DFT results

* hexagonal ordered W0.5Mo0.5SeS (space group P-6m2), Re_Mo center: r2SCAN+rVV10 with HSE06 band edges E(1+/0) - E_VBM 1.21 eV, E_CBM - E(1+/0) 0.05 eV
* monoclinic Ca3Al2P4 (space group C2/c), V_Ca center, 8f position, fractional coordinates 0.12, 0.37, 0.97, synthesis conditions most favouring the defect: r2SCAN with HSE06 band edges defect formation energy at mid-gap 1.00 eV
* BaAlGe (space group P-6m2), neutral Ba vacancy, Ba-rich: r2SCAN formation energy 2.66 eV
* orthorhombic AgHg2BS4(010) surface (space group Pmn21), outermost layer S, subsurface Ag: r2SCAN outward relaxation of surface S atoms relative to the slab center 0.23 Å
* FeCoAs (space group P-62m), (0001) surface, ending in Fe3As over Co3As2: r2SCAN WF 4.36 eV
* LiBeN (space group P21/c), interstitial N: HSE06 E(1+/0) - E_VBM 0.96 eV, E_CBM - E(1+/0) 2.94 eV, E(0/1−) - E_VBM 1.90 eV, E_CBM - E(0/1−) 1.99 eV, E(1−/3−) - E_VBM 3.59 eV, E_CBM - E(1−/3−) 0.31 eV
* Cd4TeSe3 (space group R3m), N on Se's site, site 3a at 0 0 0.06, in the growth that favours it most: r2SCAN+rVV10 with HSE06 band edges formation energy (charge 0, Fermi level at VBM) 3.13 eV, formation energy (charge -1, Fermi level at VBM) 3.21 eV
* orthorhombic Ra2B5O9I (space group Pnn2), V_B center, 4c site (0.26, 0.99, 0.13): HSE06 (remark: further charges may be stable) E(2+/1+) - E_VBM 0.45 eV, E_CBM - E(2+/1+) 4.90 eV, E(1+/1−) - E_VBM 1.70 eV, E_CBM - E(1+/1−) 3.64 eV, E(1−/3−) - E_VBM 3.07 eV, E_CBM - E(1−/3−) 2.28 eV
* hexagonal Al5C3N (space group P63mc), hole trapped by its own lattice distortion: r2SCAN (remark: no self-trapped carrier was found) E_trap 0.00 eV
* Sn3Te2Se (space group P-3m1), (0001) surface, ending in half a plane of Sn over Te, Sn and Se: r2SCAN+rVV10 γ_surf 0.37 J/m2
* Ir2CuAl4 (space group R-3m), Cu and Ir on each other's sites, charge: 0: r2SCAN close anti-site pair energy 0.35 eV
* elpasolite Cs2NaErCl6, V_Na center: r2SCAN+rVV10 with HSE06 band edges (remark: further charges may be stable; 4f levels left out) E(0/1−) - E_VBM 1.70 eV, E_CBM - E(0/1−) 5.02 eV
* MgMo0.25Cr0.75O4 (space group C2/m), random alloy: r2SCAN volume per atom 12.6 Å³/atom
* Ba3MgIr2O9 (space group P63/mmc): r2SCAN electronic density of states N(EF) with SO coupling 0.54 per eV per atom
* orthorhombic SrMgF4 (space group Cmc21), F_i center: r2SCAN with HSE06 band edges ZPL position for electron capture by a center of charge 0 6.67 eV, E_rel (e⁻ capture at q = 0) 2.58 eV, average phonon energy for electron capture in charge state 0 55 meV, Huang–Rhys factor (lower bound) for electron capture in the 0 charge state 46.7, classical activation energy for non-radiative electron capture by a centre of charge 0 1.62 eV, vertical emission energy for radiative electron capture by the 0 state 4.09 eV
* rhombohedral Ba2Pt(0001) surface (space group R-3m), outermost layer Ba, subsurface Pt: r2SCAN+rVV10 energy per unit area to cleave the crystal 34.2 meV/Å², mean tensile surface stress (τ11 + τ22)/2 0.0 N/m